ZnInGaO$_4$ (indium gallium zinc oxide) [R3m, No. 160], K at the Zn position | HSE06 | displacement of K from the lattice site in charge state +1: 0.11 Å